Simulation summary

NaAgSiF6 (P2_12_12_1, No. 19) | r²SCAN | net moment 0.00 μB/atom
NaMgSiF7 (Imma, No. 74) | r²SCAN | net moment 0.00 μB/atom
KIn5S8 (C2/m, No. 12) | r²SCAN | net moment 0.00 μB/atom
Pt2CuGa (I4/mmm) | r²SCAN | net moment 0.00 μB/atom
Ga7Ge2 (Fmm2, No. 42) | r²SCAN | net moment 0.00 μB/atom
Cr2Mn3H5 (I4/mmm) | r²SCAN | net moment 0.00 μB/atom
SrYPd2Bi3 (Pm) | r²SCAN | net moment 0.00 μB/atom
Cd2Ti4N3 (R-3m, No. 166) | r²SCAN | net moment 0.00 μB/atom
Sr2Y2Se5 (P2_1/m, No. 11) | r²SCAN | net moment 0.00 μB/atom
Ru2Ag3As5 (I4/mmm, No. 139) | r2SCAN+rVV10 | net moment 0.00 μB/atom
BaB2C2 (I4/mcm, No. 140) | r²SCAN | net moment 0.00 μB/atom
Au5BO4 (P2/c, No. 13) | r²SCAN | net moment 0.00 μB/atom
Fe5Co2 (R-3m) | r²SCAN | net moment 2.47 μB/atom
Ti2CrGa5 (P4/mmm) | PBEsol | net moment 0.00 μB/atom
Mn2InCrS6 (C2/c) | r2SCAN+rVV10 (remark: the magnetic order is undecided) | net moment 1.10 μB/atom
Mg5B4 (R-3m) | r²SCAN | net moment 0.00 μB/atom
Ga2RuOS2 (P1, No. 1) | r2SCAN+rVV10 | net moment 0.00 μB/atom
LiAgAt2 (P-42_1m, No. 113) | r²SCAN | net moment 0.00 μB/atom
NaInSb (P-3m1) | r2SCAN+rVV10 | net moment 0.00 μB/atom
LaAl3O6 (C2/c, No. 15) | r2SCAN+rVV10 | net moment 0.00 μB/atom
VWNi2 (Cmmm) | r²SCAN | net moment 0.00 μB/atom
TaSn (R-3m, No. 166) | r²SCAN | net moment 0.00 μB/atom
RbPaN2 (R-3m, No. 166) | r²SCAN | net moment 0.00 μB/atom
ZrCo2Ag (P4/mmm) | r²SCAN | net moment 0.21 μB/atom
Ni2AlZr2N5 (Cm) | r²SCAN | net moment 0.00 μB/atom
Bi2SiTe5 (P-1) | r2SCAN+rVV10 | net moment 0.00 μB/atom
NaCa6Ni3O12 (C2, No. 5) | r2SCAN+U | net moment 0.00 μB/atom
SrMgFe2 (Cmmm) | r²SCAN (remark: the magnetic order is undecided) | net moment 1.35 μB/atom
Ti5Mn7Sn4 (P-43m, No. 215) | r²SCAN | net moment 1.01 μB/atom
AgBi2Te4 (P1, No. 1) | r2SCAN+rVV10 | net moment 0.00 μB/atom
W2N3 (P-62m, No. 189) | r²SCAN | net moment 0.00 μB/atom
LuAg3Br6 (P-31c) | r2SCAN+rVV10 | net moment 0.00 μB/atom